First-principles data

PBE run on L12 LaSn3 in Pm-3m finished: density = 7.35 g/cm³, energy above competing phases = -22 meV/atom, cohesive energy = 4.01 eV/atom, states at Fermi level = 0.76 per eV per atom
PBE run on orthorhombic GaLaSr in Cmcm finished: density = 4.45 g/cm³, cohesive energy = 3.18 eV/atom, states at Fermi level = 1.41 per eV per atom
r²SCAN+rVV10 run on Li2PbCl6 in C2/m finished: density = 3.49 g/cm³, energy above competing phases = 21 meV/atom, cohesive energy = 3.04 eV/atom
r²SCAN run on tetragonal Na2MoO4 (disodium molybdate) in I-42d finished: density = 2.92 g/cm³, energy above competing phases = 45 meV/atom, cohesive energy = 4.93 eV/atom; vs measured: Na2MoO4 (cubic, H1_1 type, Fd-3m): density = 3.6 g/cm³
PBE run on Hf3Os in Pm-3m finished: density = 15.28 g/cm³, energy above competing phases = 315 meV/atom, cohesive energy = 6.93 eV/atom, states at Fermi level = 1.34 per eV per atom
r²SCAN run on KIrGe in Cmcm finished: density = 5.62 g/cm³, energy above competing phases = 12 meV/atom, cohesive energy = 4.31 eV/atom, states at Fermi level = 0.21 per eV per atom
r²SCAN+rVV10 run on trigonal PtSrBaK in P3m1 finished: density = 3.93 g/cm³, energy above competing phases = 26 meV/atom, cohesive energy = 3.27 eV/atom, states at Fermi level = 0.49 per eV per atom
PBE run on hexagonal BaLiN in P63/mmc finished: density = 5.06 g/cm³, cohesive energy = 3.14 eV/atom
r²SCAN run on CuMo3S4 in P-1 finished: density = 5.82 g/cm³, energy above competing phases = 24 meV/atom, cohesive energy = 4.78 eV/atom, states at Fermi level = 0.61 per eV per atom; vs measured: CuMo3S4 (rhombohedral Chevrel phase, R-3): density = 5.82 g/cm³
r²SCAN run on triclinic KIO3 (potassium iodate) in P1 finished: density = 4.01 g/cm³, energy above competing phases = -93 meV/atom, cohesive energy = 3.13 eV/atom; vs measured: density = 3.9 g/cm³ (293 to 298 K)
r²SCAN run on tetragonal IrLuSi3 in I4mm finished: density = 9.02 g/cm³, energy above competing phases = 41 meV/atom, cohesive energy = 5.82 eV/atom, states at Fermi level = 0.23 per eV per atom
r²SCAN run on orthorhombic SmAlO3 (samarium monoaluminate) in Imma finished: density = 7.20 g/cm³, energy above competing phases = -37 meV/atom; vs measured: SmAlO3 (tetragonal): density = 7.153 g/cm³ (X-ray density, X-ray powder diffraction)